Simulation summary

## Er2MgSe4 spinel
r2SCAN+rVV10 results
remark: 4f levels left out
theoretical smallest valence-to-conduction band separation at the same k-point: 1.80 eV

## W3Te4Se2 (#187)
r2SCAN+rVV10 results
theoretical smallest valence-to-conduction band separation at the same k-point: 0.46 eV
bandgap calculated with spin–orbit coupling (SOC): 0.19 eV

## LuBiO4 (#15)
r²SCAN results
theoretical smallest valence-to-conduction band separation at the same k-point: 1.06 eV
bandgap calculated with spin–orbit coupling (SOC): 0.99 eV

## MgZnSeS (P3m1)
r²SCAN results
theoretical smallest valence-to-conduction band separation at the same k-point: 2.58 eV

## MnVF4 (Cmmm)
r2SCAN+U results
theoretical smallest valence-to-conduction band separation at the same k-point: 2.21 eV

## SrSbF5 (#14)
r²SCAN results
theoretical smallest valence-to-conduction band separation at the same k-point: 4.84 eV
bandgap calculated with spin–orbit coupling (SOC): 4.81 eV

## Zn5SeS4 (P3m1)
r²SCAN results
theoretical smallest valence-to-conduction band separation at the same k-point: 2.17 eV

## spinel Sn3N4
r²SCAN results
theoretical smallest valence-to-conduction band separation at the same k-point: 0.92 eV
bandgap calculated with spin–orbit coupling (SOC): 0.92 eV
observed: band gap 1.6 eV (γ, spinel, direct, approximate), band gap 1.55 eV (γ, spinel)

## LiInW2O8 (#15)
r²SCAN results
theoretical smallest valence-to-conduction band separation at the same k-point: 3.68 eV
bandgap calculated with spin–orbit coupling (SOC): 3.57 eV

## SbN2F5 (Immm)
r2SCAN+rVV10 results
theoretical smallest valence-to-conduction band separation at the same k-point: 5.21 eV
bandgap calculated with spin–orbit coupling (SOC): 5.16 eV

## TlSn2(PO4)3 (#167)
r²SCAN results
theoretical smallest valence-to-conduction band separation at the same k-point: 4.14 eV
bandgap calculated with spin–orbit coupling (SOC): 4.14 eV

## BaP2O6 (P21/c)
r²SCAN results
theoretical smallest valence-to-conduction band separation at the same k-point: 6.39 eV